Calculated properties

Compound; Space group; Case; Theory; Electron effective mass [m_0]
WSeS; P-3m1; 2 + 2 superlattice; revPBE; 0.51